First-principles data

Crystal & Symmetry & Case & Functional & out-of-plane strain ε$_⊥$ for the (0001) orientation [%] \\
\hline
hexagonal diamond silicon & P6$_3$/mmc, No. 194 & +3% biaxial strain in the (0001) plane & r2SCAN & -0.804 \\
delafossite CuGaO2 & R-3m & -1.2% biaxial strain in the (0001) plane & PBEsol & 0.517 \\
Y2C & R-3m & -3% biaxial strain in the (0001) plane & PBEsol & 1.242 \\
ScAgSe$_2$ & P$\bar{3}$m1, No. 164 & -0.75% biaxial strain in the (0001) plane & PBEsol & 0.694 \\
wurtzite ZnS & P63mc & +1% biaxial strain in the (0001) plane & PBEsol & -0.631 \\
HfSiC$_2$ & R3m, No. 160 & +2.4% biaxial strain in the (0001) plane & r2SCAN & -1.240 \\
wurtzite indium nitride & - & +1.5% biaxial strain in the (0001) plane & PBEsol & -1.226 \\
GaAlO$_3$ & R3m, No. 160 & +1% biaxial strain in the (0001) plane & PBE+D3(BJ) & -2.731 \\
RbYS$_2$ & R$\bar{3}$m, No. 166 & -3% biaxial strain in the (0001) plane & PBEsol & 1.876 \\
ScAuGe & P6$_3$mc, No. 186 & +1% biaxial strain in the (0001) plane & PBEsol & -0.731 \\
AlB$_2$N$_2$P & P3m1, No. 156 & +0.75% biaxial strain in the (0001) plane & r2SCAN & -0.196 \\
wurtzite aluminum nitride & - & +1% biaxial strain in the (0001) plane & PBEsol & -0.613 \\